DFT results

TiAu2Sn (#123)
functional: r²SCAN
density of states within about 0.2 eV of the Fermi level: 0.658 states/eV per atom
mean Fermi velocity: 4.104 10⁵ m/s
Drude plasma energy (mean over directions): 4.382 eV
Drude plasma energy (in the basal plane): 4.125 eV
Drude plasma energy (along c): 4.854 eV
resistivity times mean free path, ρλ (mean over directions): 12.03 10⁻¹⁶ Ω m²

NbIrZn (#187)
functional: GGA-PBEsol
density of states within about 0.2 eV of the Fermi level: 0.658 states/eV per atom
mean Fermi velocity: 4.561 10⁵ m/s
shear modulus (Hill average): 67.08 GPa
Young's modulus (Hill average): 183.3 GPa
elastic constant C11: 388.9 GPa
elastic constant C12: 216.2 GPa

Sn2CSi (R3m)
functional: GGA-PBEsol
remark: doubtful
density of states within about 0.2 eV of the Fermi level: 0.384 states/eV per atom

HfNb2TaN4 (P3m1)
functional: GGA-PBEsol
density of states within about 0.2 eV of the Fermi level: 0.188 states/eV per atom
shear modulus (Hill average): 202.3 GPa
Young's modulus (Hill average): 503.6 GPa
elastic constant C11: 614.8 GPa
elastic constant C12: 201.3 GPa
elastic constant C13: 169.1 GPa

TiAgZnCd (#99), in the TiAgZnIn lattice
functional: LAK
density of states within about 0.2 eV of the Fermi level: 0.708 states/eV per atom
mean Fermi velocity: 3.881 10⁵ m/s

AuBeAs (P63mc)
functional: r²SCAN
density of states within about 0.2 eV of the Fermi level: 0.076 states/eV per atom

Pd3Ag (#65)
functional: LDA
density of states within about 0.2 eV of the Fermi level: 1.114 states/eV per atom
mean Fermi velocity: 3.397 10⁵ m/s

TiFeCoSi (F-43m), +1.5% biaxial strain in the (001) plane
functional: HSE
density of states within about 0.2 eV of the Fermi level: 0.170 states/eV per atom
spin polarisation near the Fermi level: 99.99 %
largest spin moment on one atom: 0.957 μB